DFT results

According to DFT (r2SCAN), Ga_Al[0] (site 2 of 3) in orthorhombic Ga5Al3AsSb7 in Pmm2, No. 25 (vs. pure elements, 32 atoms/cell) has a formation energy E_f of 0.1 eV.
At the hybrid DFT (HSE06) level, V_Ba[0] (10-fold site) in monoclinic Ba2Cd2Sb3 in C2/m, No. 12 (vs. pure elements, 28 atoms/cell) (remark: doubtful: it includes the strain energy of another functional's geometry) shows a formation energy E_f of 4.5 eV.
At the MS-PBEl level, W_Mo[0] (14-fold site) in tetragonal Ta3WMo2N4 in P4mm, No. 99 (vs. pure elements, 40 atoms/cell) (remark: doubtful: it includes the strain energy of another functional's geometry) shows a formation energy E_f of 0.4 eV.
At the MACE-MPA-0 (machine-learned potential) level, V_Mg[0] in orthorhombic Mg2YAg in Cmcm, No. 63 (vs. pure elements, 32 atoms/cell) shows a formation energy E_f of 1.4 eV.
At the DFT (PBEsol) level, V_Ba[0] in monoclinic Ba2GeTe5 in Cm, No. 8 (vs. pure elements, 32 atoms/cell) shows a formation energy E_f of 4.6 eV.
According to SevenNet-0+D3(BJ) (machine-learned potential), V_Zn[0] (site 5 of 6) in monoclinic Zn2STe in Cm, No. 8 (vs. pure elements, 36 atoms/cell) has a formation energy E_f of 2.3 eV.
According to DFT (r2SCAN), a neutral Ga vacancy (site 2 of 3) in Sc4InGa3N8 in P3m1 (48-atom cell, from the pure elements) (remark: doubtful: the cells may differ in a second way, such as a distortion that only some of them made, so their differences needn't come from the stated change) has a formation energy E_f of 6.7 eV.
At the DFT (r2SCAN) level, O_i[0] in monoclinic Ru5Rh4Pt in Pm, No. 6 (vs. pure elements, 40 atoms/cell) shows a formation energy E_f of 1.6 eV.
According to DFT (r2SCAN), V_Ga[0] (site 2 of 2) in monoclinic InGa2B2Sb5 in Cm, No. 8 (vs. pure elements, 30 atoms/cell) (remark: doubtful: it includes the strain energy of another functional's geometry) has a formation energy E_f of 1.3 eV.
At the hybrid DFT (HSE06) level, V_P[0] (site 3 of 4) in orthorhombic In5AlP6 in Pmm2, No. 25 (vs. pure elements, 24 atoms/cell) (remark: doubtful: it includes the strain energy of another functional's geometry) shows a formation energy E_f of 2.9 eV.
At the DFT (PBEsol) level, V_Se[0] (site 1 of 6) in monoclinic Mg3Cd5Se8 in Pm, No. 6 (vs. pure elements, 32 atoms/cell) shows a formation energy E_f of 2.7 eV.
According to MACE-MPA-0 (machine-learned potential), a neutral Ti vacancy (site 1 of 2) in HfTi4Te10 in P-3m1 (45-atom cell, from the pure elements) (remark: doubtful: it includes the strain energy of another functional's geometry) has a formation energy E_f of 3.4 eV.
According to rMS-RPBEl, a neutral C vacancy in Sc3CAs in Cmcm (30-atom cell, from the pure elements) (remark: doubtful: it includes the strain energy of another functional's geometry) has a formation energy E_f of 1.4 eV.
According to SG4, V_Ga[0] (site 2 of 6) in monoclinic Ga6Al2NP7 in Pm, No. 6 (vs. pure elements, 32 atoms/cell) (remark: doubtful: it includes the strain energy of another functional's geometry) has a formation energy E_f of 4.3 eV.
According to hybrid DFT (HSE06), Mn_Pt[0] (4-fold site) in tetragonal Y2MnPt3Al4 in P-4m2, No. 115 (vs. pure elements, 30 atoms/cell) (remark: doubtful: it includes the strain energy of another functional's geometry) has a formation energy E_f of 2.7 eV.
At the DFT (PBEsol) level, V_In[0] (site 2 of 2) in orthorhombic Au12AgIn3 in Amm2, No. 38 (vs. pure elements, 32 atoms/cell) shows a formation energy E_f of 1.3 eV.
At the r2SCAN+rVV10 level, Te_Sb[0] (site 2 of 3) in triclinic ScSbSeTe2 in P1, No. 1 (vs. pure elements, 30 atoms/cell) shows a formation energy E_f of 1.1 eV.
According to PET-OMat-S (machine-learned potential), C_i[0] in tetragonal Mg2Rh4SnGe in P4/mmm, No. 123 (vs. pure elements, 32 atoms/cell) has a formation energy E_f of 3.0 eV.
According to PET-OMat-S (machine-learned potential), a neutral Al-on-Sc antisite (site 1 of 4) in Sc9ZrAl2 in P4/mmm (24-atom cell, from the pure elements) has a formation energy E_f of -0.6 eV.
According to PET-OMat-S (machine-learned potential), V_Ba[0] (14-fold site) in tetragonal Ba2Ca2PBiO in I4mm, No. 107 (vs. pure elements, 35 atoms/cell) has a formation energy E_f of 2.9 eV.
At the GAM level, Va_Zr[0] in a sheet of ZrVTe4 (vs. pure elements, 36 atoms/cell) (remark: doubtful: it includes the strain energy of another functional's geometry) shows a formation energy E_f of 2.8 eV.
According to optPBE-vdW, V_Au[0] (site 2 of 3) in orthorhombic Au5Ag6Cu in Immm, No. 71 (vs. pure elements, 36 atoms/cell) (remark: doubtful: it includes the strain energy of another functional's geometry) has a formation energy E_f of 0.6 eV.
According to PET-OMat-S (machine-learned potential), V_Nb[0] (site 1 of 3) in a sheet of Nb3WSe8 (vs. pure elements, 36 atoms/cell) has a formation energy E_f of 4.9 eV.
At the DFT (PBEsol) level, Sc_Ti[0] in orthorhombic ScTiN in Pnma, No. 62 (vs. pure elements, 24 atoms/cell) shows a formation energy E_f of 0.2 eV.
According to DFT (PBEsol), a neutral Mo vacancy in W3Mo3Al2 in R32 (32-atom cell, from the pure elements) has a formation energy E_f of 3.7 eV.
At the DFT (PBEsol) level, Cu_i[0] in trigonal CaInAlF6 in P312, No. 149 (vs. pure elements, 27 atoms/cell) shows a formation energy E_f of 3.1 eV.
At the DFT (PBEsol) level, Ni_Ir[0] in monoclinic CaIrNi in C2/m, No. 12 (vs. pure elements, 36 atoms/cell) shows a formation energy E_f of 0.4 eV.
According to DFT (PBEsol), V_P[0] in tetragonal SrNi6P2 in P4/mmm, No. 123 (vs. pure elements, 36 atoms/cell) has a formation energy E_f of 2.8 eV.
At the PET-OMAD-S (machine-learned potential) level, N_i[0] in rhombohedral Zr4InTe8 in R-3m, No. 166 (vs. pure elements, 26 atoms/cell) shows a formation energy E_f of -0.1 eV.
At the DFT (r2SCAN) level, In_Y[0] (13-fold site) in hexagonal Y6RuIn2 in P-62m, No. 189 (vs. pure elements, 54 atoms/cell) shows a formation energy E_f of -0.3 eV.
At the DFT (r2SCAN) level, V_P[0] in tetragonal TaPO5 in P4/nmm, No. 129 (vs. pure elements, 28 atoms/cell) shows a formation energy E_f of 16.6 eV.
According to DFT (LDA), As_N[0] (site 2 of 3) in monoclinic In6N5As in Cm, No. 8 (vs. pure elements, 36 atoms/cell) (remark: doubtful: it includes the strain energy of another functional's geometry) has a formation energy E_f of 1.5 eV.